Computed values

PET-OMat-S (machine-learned potential) run on Sc4AgZn in P4/mmm finished: elastic constant C44 = 47.68 GPa, ν_VRH = 0.289, longitudinal acoustic velocity (polycrystalline average) = 4.832 km s⁻¹, aggregate shear-wave velocity VS = 2.630 km s⁻¹, Debye temperature from elastic wave velocities = 313.9 K
PET-OMAD-S (machine-learned potential) run on Ti2Rh3 in I4/mmm finished: elastic constant C44 = 65.59 GPa, ν_VRH = 0.396
DFT (PBEsol) run on intermetallic Au₃Ag₂In₄ in P3m1 finished: elastic constant C44 = 13.70 GPa, ν_VRH = 0.436, longitudinal acoustic velocity (polycrystalline average) = 3.056 km s⁻¹, aggregate shear-wave velocity VS = 1.030 km s⁻¹, Debye temperature from elastic wave velocities = 124.4 K
MACE-MPA-0 (machine-learned potential) run on intermetallic MoRh₃Al₂ in P4/mmm finished: elastic constant C44 = 134.8 GPa, ν_VRH = 0.277, longitudinal acoustic velocity (polycrystalline average) = 6.525 km s⁻¹, aggregate shear-wave velocity VS = 3.625 km s⁻¹, Debye temperature from elastic wave velocities = 500.0 K